Simulation summary

We ran HSE06 (relaxed in HSE06) on N on O's site in amorphous InGaZnO4 of low density (4.75 g/cm³) (mean over sites) (remark: a learned potential made the glass; not checked against measurements, and a related check on crystals missed; the RPA puts such levels lower in energy) and found that its (−/+) transition level below the conduction band is 1.00 eV.
When one H2O molecule in densified amorphous SiO2 (at one cell's bottleneck, in a ring of 10 Si and 10 O atoms, centred 2.01 Å from the nearest atom of the undisturbed glass, closest contact H to O 1.87 Å, at the transition state) is calculated with r2SCAN+rVV10 (remark: the glass is a bond-switching model; a lower path may be missing), the 7th highest harmonic vibrational wavenumber of the guest in the rigid glass is 340 cm-1 and the 8th highest harmonic vibrational wavenumber of the guest in the rigid glass is 250 cm-1.
We ran DD-r2SCAN on arsenic incorporated on the nitrogen sublattice (As_N) in β-Si₃N₄ (space group P6₃/m, no. 176) (on the N site with 3 Si neighbours at a mean 1.74 Å, net spin 1 μB at charge -1 and 0 μB at charge -2, in a metastable form at charge -2) (remark: one charge is never the lowest (negative U); such barriers missed their lab check, and real ones can be far lower) and found that its classical electron-capture energy barrier from the crossing of the configuration-coordinate curves, initial charge -1 is 0.04 eV, its Marcus-theory energy barrier to electron capture, initial charge -1 is 0.05 eV and its ΔEb for h⁺ capture (Marcus), initial charge state -2 is 2.42 eV.
When a W atom (bonded to 1 O at 2.10 Å, 8 W at 2.52 to 3.20 Å and 1 Hf at 2.92 Å; 0.3 Å into the electrode from the electrode's outer plane) in a stack of amorphous HfO₂ layer between (110)-oriented tungsten electrodes with an additional 6.2 oxygen atoms per square nanometre is calculated with r2SCAN ΔSCF (remark: atoms' shifts narrowly missed their lab check; one small model of the interface; the stack has a lower, rebuilt form), the W 4f7/2 XPS peak position in binding energy (EF = 0, calibrated to one measured peak) is 30.77 eV and the W 4f BE shift vs. the electrode-interior average is -0.31 eV.
We ran optB88-vdW//r2SCAN+rVV10 on bis(ethylbenzene)molybdenum adsorbed on a full inhibitor layer of butanal (bound by butanal → C4H7O* + ½ H2; 5.9 per nm²) on clean Mo(110) surface (1.54 nm² cell) (remark: not checked against measurements) and found that its molecular ΔE_ads (negative for binding) is -0.87 eV.
When an isolated neutral K–Cd atom pair (lowest electronic state found, spin-unrestricted) is calculated with scalar-relativistic PBE0 (remark: unlike r2SCAN's), the Nα − Nβ at R = 0.45 Å is 3.
When the reaction Al(hfac)* + 2 F* → Al vacancy + AlF2(hfac)(g) at a top Al atom (originally bonded to 2 O and 2 F) on amorphous Al₂O₃ with 7.2×10¹⁴ F atoms/cm² (1.11 nm² cell) is calculated with r2SCAN+rVV10 (remark: not checked against measurements; one patch of a glass that a learned potential made; the surface is metastable, as it has a lower form), the desorption energy (E_des) of the etch product is 3.01 eV.
When the reaction Ru(acac)2* + O* → Ru(acac)* + CH3C(O)2CHC(CH3)O* on Ru(0001) (acac: acetylacetonate) is calculated with RPBE//rev-vdW-DF2 (remark: only an estimate, as no saddle converged), the reaction barrier referenced to the separately adsorbed reactants is 1.91 eV.
When an interstitial hydrogen atom (Hᵢ) in cubic Y₂O₃ (charge +1) is calculated with r²SCAN, the average Bader charge of 2 Y atoms 3.1 Å from the defect center is 2.21 e, the q_Bader(Y) for one atom 3.2 Å from the defect center is 2.20 e, the q_Bader(O) for one atom 3.4 Å from the defect center is -1.47 e, the q_Bader(O) for one atom 3.6 Å from the defect center is -1.46 e, the q_Bader(Y) for one atom 3.7 Å from the defect center is 2.20 e and the q_Bader(O) for one atom 3.7 Å from the defect center is -1.47 e.
We ran ωB97X-D3(BJ) on gaseous MoH2F (name: fluorodihydridomolybdenum) and found that its Hirshfeld partial charge on molybdenum is 0.57 e, its Hirshfeld charge q(H) per atom is -0.15 e, its Hirshfeld partial charge on fluorine is -0.28 e, its Hirshfeld spin population on the Mo atom is 2.88, its spin population (Hirshfeld) of each hydrogen atom is 0.02 and its Hirshfeld spin population on the F atom is 0.09.
We ran PBE0-D3(BJ)//ωB97X-D3(BJ) on dissociative electron ionisation of an isolated TiF₂(NH₂) molecule giving neutral TiF(NH₂), F⁺ and 2 outgoing electrons (remark: not checked against measurements) and found that its thermodynamic threshold (T = 0 K) is 23.80 eV.
We ran r2SCAN ΔSCF on r2SCAN+rVV10 geometries on a C atom (in CH3O; bonded to 3 H and O) of reacted SiMe3(OMe) (split into C3H9Si (on O) and CH3O (on Hf)) on surface-hydroxylated m-HfO₂(1̄11) (2.3 OH_t and 2.3 OH_br per nm²) (coverage 0.76 per nm²) (remark: not checked against measurements; other products may be lower) and found that its core-level C 1s binding-energy shift (relative to C bonded to 3 H and O in gaseous SiMe3(OMe)) is -0.95 eV, its initial-state part of the C 1s shift (relative to C bonded to 3 H and O in gaseous SiMe3(OMe)) is 0.42 eV and its final-state (screening) part of the C 1s shift (relative to C bonded to 3 H and O in gaseous SiMe3(OMe)) is -1.37 eV.
When an interstitial hydrogen atom (Hᵢ) in diamond cubic Si (space group Fd3̄m, no. 227) (net spin 1 μB at charge 0 and 0 μB at charge -1, in a metastable form at charge 0) is calculated with HISS (remark: one charge is never the lowest (negative U); other motions may carry the capture; such barriers missed their lab check, and real ones can be far lower), the ΔEb for h⁺ capture (Marcus), initial charge state -1 is 0.40 eV.
We ran ωB97M(2)//PBE0-D3(BJ) on the gas-phase reaction Si(CH3)3(N(CH3)2) → Si(CH3)3(NCH3) + CH3 and found that its ΔHr(T = 298 K) is 358.0 kJ mol⁻¹.
We ran HSE06 on a •C≡Si3 center with F added close to the interface of Al₂O₃ with (0001)-oriented 4H-SiC (1.0 Å into the 4H-SiC from interface 2, the C face, (000-1), of 4H-SiC against Al2O3) (remark: one site in one model; shallow levels aren't counted; a lower structure may be missing; the passivant doesn't stay bonded at the defect; the defect moves or rebonds away from this site) and found that its thermodynamically stable charge state with EF at the 4H-SiC valence band maximum is 0.00 e and its q at EF = E_CBM (4H-SiC) is -2 e.
We ran optB88-vdW//rev-vdW-DF2 on SiCl₃ on Si-terminated tetragonal MoSi₂(112) with 16.9 preadsorbed F atoms per nm² (1.24 nm² cell) (remark: the same calculation in rev-vdW-DF2 missed its lab check on clean surfaces; the surface itself rearranges; the layer rearranges into a higher form than its reference, and a lower one may exist; an adsorbed state may be short-lived; may include a further rebuilding of the surface) and found that its weakening of adsorption relative to the clean surface (positive if weaker) is 1.80 eV.
We ran HSE06-D3(BJ)//r2SCAN+rVV10 on the etch step (*Si)SiCl3 + Cl(g) → *Si• + SiCl4(g) (Cl• breaking the last Si-Si back bond; once the site has reacted with 2 Cl2) on 2×1-reconstructed Si₀.₅Ge₀.₅(100) surface, one Cl per dimer atom (1.22 nm² cell) (remark: not checked against measurements; includes the strain of a crowded layer; one random arrangement of the alloy; other bonds change too; without the halogen atom's spin-orbit coupling) and found that its ΔE (separated reactants → separated products) is -3.97 eV and its energy of reaction from the isolated reactants to the adsorbed products, without desorption is -4.37 eV.
We ran PBE0-D3(BJ)//ωB97X-D3(BJ) on the gas-phase dissociative ionization e⁻ + Ru(C4H6)(CO) → Ru(CO)⁺ + 1,3-C4H6 + 2 e⁻ (ligand: butadiene) (remark: not checked against measurements) and found that its thermodynamic threshold (T = 0 K) is 10.17 eV.
We ran PBEsol on rescaled r2SCAN geometries on a free-standing 0.47 nm thick (110) film of Nb (space group Im-3m) (2 atomic layers, 300 K, current along [001]) (remark: not checked against measurements) and found that its ballistic conductance normalised to width is 12.7 G₀/nm, its ballistic electrical conductance divided by cross-section area is 2.12 ×10¹⁵ S/m², its ballistic conductance per unit area relative to bulk is 1.07 and its conductivity ratio σ/σ_bulk assuming equal, constant relaxation times is 1.05.
When gaseous TiMeF (name: fluoro(methyl)titanium) is calculated with binary-encounter-Bethe (BEB) theory on Hartree-Fock orbitals with an ωB97M-V threshold (remark: not checked against measurements; Hartree-Fock's electronic state may differ from DFT's), the total ionisation cross section σ_ion for 50 eV electrons is 7.18 Å², the total ionisation cross section σ_ion for 70 eV electrons is 7.72 Å², the total ionisation cross section σ_ion for 100 eV electrons is 7.68 Å², the total ionisation cross section σ_ion for 200 eV electrons is 6.38 Å², the total ionisation cross section σ_ion for 500 eV electrons is 3.92 Å² and the total ionisation cross section σ_ion for 1000 eV electrons is 2.42 Å².
We ran PBEsol on rescaled r2SCAN geometries (VASP) on substitutional Ge on the P sublattice at an anti-phase boundary on (110) in Ga1 P1 (space group F4̄3m, no. 216) (after sliding sideways from the ideal structure, charge -1) (remark: not checked against measurements; the reference site may not be converged) and found that its segregation energy at the site closest to the fault plane (negative = bound) is -0.346 eV.
When tantalum incorporated on the aluminum sublattice (Ta_Al) in khatyrkite (CuAl₂) is calculated with PBEsol (remark: not checked against measurements), the relaxation volume is -0.1 Å^3, the slope of the defect formation energy versus biaxial strain in the (001) plane (tensile positive) is 1 meV/% and the strain coefficient of the formation energy for uniaxial stress along [100], tension positive is 0 meV/%.
When Ca1 Pt2 (space group P6₃/mmc, no. 194) (r2SCAN structure) is calculated with PBEsol + Boltzmann transport with a constant relaxation time (remark: the same calculation in r2SCAN missed its lab check on Hall coefficients for a constant mean free path; a component's sign depends on the scattering that is assumed), the 295 K ordinary Hall coeff. (low field, B along a, − for electrons, + for holes) is -6.87 ×10⁻¹⁰ m³/C, the low-field ordinary RH (295 K, H ∥ c) is 2.83 ×10⁻¹⁰ m³/C and the 295 K ordinary Hall coeff. (low field, avg. over directions, − for electrons, + for holes) is -3.63 ×10⁻¹⁰ m³/C.
When H_i defect in amorphous Ga-Zn oxide, cation ratio Ga:Zn = 5:1 (174-atom sample no. 7) is calculated with DD-PBE0 + transition-state theory with r2SCAN prefactors (remark: a learned potential made the glass; the activation energy is too high, to judge by measurements), the log D (base 10, D in cm²/s) for the +1 charge state at 100 °C is -17.3, the log D (base 10, D in cm²/s) for the +1 charge state at 200 °C is -13.9, the log D (base 10, D in cm²/s) for the +1 charge state at 300 °C is -11.8 and the log D (base 10, D in cm²/s) for the +1 charge state at 400 °C is -10.3.